Calculated properties

monoclinic HfO2 (P21/c), F on O's site next to Nb on Hf's site, charge -1, spin 1/2, on the O site with 3 Hf at a mean 2.08 Å, about C1 symmetry, nucleus: Nb with 6 O at 2.10 to 2.28 Å and 1 F at 2.24 Å, part of the defect and with the most spin
functional: PBEsol on HSE06 geometries
remark: transition-metal guests' couplings missed their lab check; this charge is never the stable one; much of the isotropic part may be the PAW potential's error; the PAW potential put a test molecule's isotropic part far off; the orbital term is left out, and may be large
⁹³Nb isotropic hyperfine coupling constant: -213 MHz

monoclinic ZrO2 (P21/c), Cl on O's site next to Nb on Zr's site, charge 0, spin 1, on the O site with 3 Zr at a mean 2.09 Å, about C1 symmetry, nucleus: Nb with 6 O at 2.11 to 2.24 Å and 1 Cl at 2.36 Å, part of the defect and with the most spin
functional: r2SCAN on HSE06 geometries
remark: transition-metal guests' couplings missed their lab check; much of the isotropic part may be the PAW potential's error; the PAW potential put a test molecule's isotropic part far off; the orbital term is left out, and may be large; in a test radical the isotropic part was over 25% off the all-electron value
⁹³Nb isotropic hyperfine coupling constant: -234 MHz

MgO (Fm-3m), Nb on Mg's site, charge +2, spin 1/2, about D4h symmetry, nucleus: Nb with 6 O at 2.00 to 2.09 Å, part of the defect and with the most spin
functional: DD-PBE0 on HSE06 geometries
remark: transition-metal guests' couplings missed their lab check; much of the isotropic part may be the PAW potential's error; the PAW potential put a test molecule's isotropic part far off; the orbital term is left out, and may be large
⁹³Nb isotropic hyperfine coupling constant: -290 MHz